{"formula": "ruthenium (0001) with 100% of its fcc hollows filled by adsorbed H", "case": "reaction BuSH → SBu* + H* (by S-H scission; BuSH = butanethiol), lateral cell area 1.01 nm², under 10 Pa of gas", "xc": "transition-state theory on rev-vdW-DF2//r2SCAN+rVV10", "remark": "this method missed its lab check on sticking probabilities", "Arrhenius activation energy of the reaction from the adsorbed state (250 °C) [eV]": 0.82, "log10 of the rate constant of the reaction from the adsorbed state in s⁻¹ (250 °C)": 4.1, "log10 of the reverse rate constant in s⁻¹ (250 °C)": 12.1, "log10 of the reaction probability per collision (250 °C)": -8.4}
{"formula": "amorphous Si3N4 film surface with NH2 and NH site densities of 4.3 and 4.3 nm⁻², respectively", "case": "reaction [C4H10O3Si]H* + Ru(EtCp)2 → [C4H10O3Si]Ru(EtCp)* + EtCpH (Ru(EtCp)2 = bis(ethylcyclopentadienyl)ruthenium) at a full inhibitor layer of butyltrihydroxysilane (bound by Si(nBu)(OH)3 + NH2* → SiC4H11O3* + NH3; 3.4 per nm²), less one molecule per cell,, lateral cell area 1.16 nm², under 10 Pa of gas", "xc": "transition-state theory on ωB97M-V//r2SCAN+rVV10", "remark": "not checked against measurements; its edge-sharing tetrahedra may be unusually reactive; one patch of a glass that a learned potential made; the reference layer relaxed to a lower form; the slab has a lower form; with estimated vibrations", "Arrhenius activation energy of the reaction from the adsorbed state (250 °C) [eV]": 2.50, "log10 of the rate constant of the reaction from the adsorbed state in s⁻¹ (250 °C)": -11.1, "log10 of the reverse rate constant in s⁻¹ (250 °C)": 4.2, "Arrhenius activation energy of desorption of the gaseous product (250 °C) [eV]": 1.69, "log10 of the rate constant of desorption of the gaseous product in s⁻¹ (250 °C)": 2.1, "log10 of the forward rate per site in s⁻¹, ignoring the reverse reaction (250 °C)": -12.7}
{"formula": "methylated amorphous SiO2 with 2.8 × 10¹⁴ Si-CH3/cm² and 1.4 × 10¹⁴ OH/cm² (SiOCH model)", "case": "reaction CHO2* + H2 → HCOOH + H* at a full inhibitor layer of HCOOH (bound by HCOOH + OH* → CHO2* + H2O; 1.4 per nm²), lateral cell area 1.45 nm², under 10 Pa of gas", "xc": "transition-state theory on ωB97M-V//r2SCAN+rVV10", "remark": "r2SCAN+rVV10 missed its lab check on layers' densities and losses; one patch of a glass that a learned potential made; the slab may have a lower form", "Arrhenius activation energy of the reaction from the adsorbed state (250 °C) [eV]": 2.03, "log10 of the rate constant of the reaction from the adsorbed state in s⁻¹ (250 °C)": -10.5, "log10 of the reverse rate constant in s⁻¹ (250 °C)": 0.1, "log10 of the reaction probability per collision (250 °C)": -22.5}
{"formula": "amorphous Al2O3 with 7.2 OH per nm²", "case": "reaction [CH3S]* + MoO2Cl2 → Cl* + [CH3S]MoO2Cl at a full inhibitor layer of methanethiol (bound by MeSH + OH* → CH3S* + H2O; 4.5 per nm²), less one molecule per cell,, 1.11 nm² cell, gas at 10 Pa", "xc": "transition-state theory on rev-vdW-DF2//r2SCAN+rVV10", "remark": "not checked against measurements; one patch of a glass that a learned potential made; the slab has a lower form; with estimated vibrations", "Arrhenius activation energy of the reaction from the adsorbed state (400 °C) [eV]": 1.05, "log10 of the rate constant of the reaction from the adsorbed state in s⁻¹ (400 °C)": 5.9, "log10 of the reverse rate constant in s⁻¹ (400 °C)": 7.1, "log10 of the reaction probability per collision (400 °C)": -4.2}
{"formula": "bare C54-TiSi2(001) slab", "case": "reaction [C4H9O3P]H* + Hf(NMe2)4 → [C4H9O3P]Hf(NMe2)3* + HNMe2 (Hf(NMe2)4 = tetrakis(dimethylamido)hafnium) at a full inhibitor layer of butylphosphonic acid (bound by BuPO3H2 → PC4H10O3* + H*; 3.8 per nm²), less one molecule per cell,, lateral cell area 1.57 nm², under 10 Pa of gas", "xc": "transition-state theory on optB88-vdW//r2SCAN+rVV10", "remark": "not checked against measurements; from a constrained structure, not a true saddle; the slab has a lower form; the true top may be higher; with estimated vibrations", "Arrhenius activation energy of the reaction from the adsorbed state (250 °C) [eV]": 0.32, "log10 of the rate constant of the reaction from the adsorbed state in s⁻¹ (250 °C)": 5.0, "log10 of the reaction probability per collision (250 °C)": -4.1}
{"formula": "Si(100)-(2×1) with H-Si-Si-H surface dimers (one H per dimer atom)", "case": "reaction [C4H10O3P]* + Ru(tmm)(CO)3 → [C4H10O3P]Ru(tmm)(CO)2* + CO (Ru(tmm)(CO)3 = tricarbonyl(trimethylenemethane)ruthenium) at a full inhibitor layer of butylphosphonic acid (bound by BuPO3H2 + H* → PC4H10O3* + H2; 5.1 per nm²), less one molecule per cell,, lateral cell area 1.18 nm², under 10 Pa of gas", "xc": "transition-state theory on r2SCAN+rVV10", "remark": "not checked against measurements; from a constrained structure, not a true saddle; with estimated vibrations", "Arrhenius activation energy of the reaction from the adsorbed state (250 °C) [eV]": 2.33, "log10 of the prefactor of the reaction from the adsorbed state in s⁻¹ (250 °C)": 14.4, "log10 of the rate constant of the reaction from the adsorbed state in s⁻¹ (250 °C)": -8.1, "log10 of the reverse rate constant in s⁻¹ (250 °C)": 9.9, "log10 of the reaction probability per collision (250 °C)": -20.7}
{"formula": "bare tungsten(110)", "case": "reaction Mo(CO)6 → Mo(CO)5* + CO* at a full inhibitor layer of trimethylamine (bound by NMe3 → C3H8N* + ½ H2; 3.4 per nm²), lateral cell area 1.48 nm², under 10 Pa of gas", "xc": "transition-state theory on r2SCAN+rVV10", "remark": "not checked against measurements; from a constrained structure, not a true saddle; other bonds change too; the inhibitors move aside, over an unknown barrier; the top may be a constrained point on the way into the layer; with estimated vibrations", "Arrhenius activation energy of the reaction from the adsorbed state (250 °C) [eV]": 0.54, "log10 of the prefactor of the reaction from the adsorbed state in s⁻¹ (250 °C)": 10.4, "log10 of the rate constant of the reaction from the adsorbed state in s⁻¹ (250 °C)": 5.1, "log10 of the reverse rate constant in s⁻¹ (250 °C)": -31.2, "log10 of the reaction probability per collision (250 °C)": -7.6}
{"formula": "clean (100) surface of TiN", "case": "reaction Ru(C6H6)(chd) → Ru(chd)* + C6H6* (Ru(C6H6)(chd) = (benzene)(1,3-cyclohexadiene)ruthenium) at a full inhibitor layer of bis(dimethylamino)dimethylsilane (bound by SiMe2(NMe2)2 → SiC4H12N* + C2H6N*; 1.1 per nm²), less one molecule per cell,, lateral cell area 1.78 nm², under 10 Pa of gas", "xc": "transition-state theory on r2SCAN+rVV10", "remark": "not checked against measurements; from a constrained structure, not a true saddle; with estimated vibrations", "Arrhenius activation energy of the reaction from the adsorbed state (250 °C) [eV]": 0.53, "log10 of the prefactor of the reaction from the adsorbed state in s⁻¹ (250 °C)": 13.0, "log10 of the rate constant of the reaction from the adsorbed state in s⁻¹ (250 °C)": 7.9, "log10 of the reverse rate constant in s⁻¹ (250 °C)": -2.3, "log10 of the reaction probability per collision (250 °C)": -1.8}
{"formula": "bare molybdenum(110)", "case": "reaction Hf(NMe2)4 → C8H23HfN4* + H* (by C-H scission; Hf(NMe2)4 = tetrakis(dimethylamido)hafnium) at a full inhibitor layer of aniline (bound by aniline → C6H6N* + ½ H2; 2.6 per nm²), less one molecule per cell,, lateral cell area 1.54 nm², under 10 Pa of gas", "xc": "transition-state theory on r2SCAN+rVV10", "remark": "not checked against measurements; with estimated vibrations", "Arrhenius activation energy of the reaction from the adsorbed state (250 °C) [eV]": 0.25, "log10 of the prefactor of the reaction from the adsorbed state in s⁻¹ (250 °C)": 9.1, "log10 of the rate constant of the reaction from the adsorbed state in s⁻¹ (250 °C)": 6.7, "log10 of the reverse rate constant in s⁻¹ (250 °C)": 1.7, "log10 of the reaction probability per collision (250 °C)": -2.8}
{"formula": "(0001) face of 4H-SiC with a single OH on every outermost silicon", "case": "reaction Mo(CO)6 → Mo(CO)5* + CO, lateral cell area 0.98 nm², under 10 Pa of gas", "xc": "transition-state theory on r2SCAN+rVV10", "remark": "this method missed its lab check on sticking probabilities; on the hexagonally stacked one of this polytype's two terraces", "Arrhenius activation energy of the reaction from the adsorbed state (250 °C) [eV]": 1.48, "log10 of the prefactor of the reaction from the adsorbed state in s⁻¹ (250 °C)": 13.3, "log10 of the rate constant of the reaction from the adsorbed state in s⁻¹ (250 °C)": -0.9, "log10 of the reverse rate constant in s⁻¹ (250 °C)": 6.6, "log10 of the reaction probability per collision (250 °C)": -14.7}
{"formula": "non-crystalline HfO2 with 6.7 surface OH groups per square nanometer", "case": "reaction O-H* + Ru(tmm)(CO)3 → O-Ru(CO)3(tmm·H)* (Ru(tmm)(CO)3 = tricarbonyl(trimethylenemethane)ruthenium) at a full inhibitor layer of bis(dimethylamino)dimethylsilane (bound by SiMe2(NMe2)2 + H* → SiC4H12N* + C2H7N; 1.7 per nm²), less one molecule per cell,, lateral cell area 1.19 nm², under 10 Pa of gas", "xc": "transition-state theory on ωB97M-V//r2SCAN+rVV10", "remark": "not checked against measurements; one patch of a glass that a learned potential made; with estimated vibrations", "Arrhenius activation energy of the reaction from the adsorbed state (250 °C) [eV]": 1.67, "log10 of the rate constant of the reaction from the adsorbed state in s⁻¹ (250 °C)": -4.4, "log10 of the reverse rate constant in s⁻¹ (250 °C)": 1.9, "log10 of the forward rate per site in s⁻¹, ignoring the reverse reaction (250 °C)": -8.2}
{"formula": "bare cubic TaN(100), distorted", "case": "reaction H2 → H* + H* (on the surface's metal atoms), lateral cell area 1.54 nm², under 10 Pa of gas", "xc": "transition-state theory on optB88-vdW//r2SCAN+rVV10", "remark": "r2SCAN+rVV10 missed its lab check on barriers; a structure isn't fully relaxed; its electronic state is in doubt; the ideal slab's distortion is peculiar to this cell", "Arrhenius activation energy of the reaction from the adsorbed state (250 °C) [eV]": 0.30, "log10 of the rate constant of the reaction from the adsorbed state in s⁻¹ (250 °C)": 9.3, "log10 of the reverse rate constant in s⁻¹ (250 °C)": 1.6, "log10 of the reaction probability per collision (250 °C)": -5.3}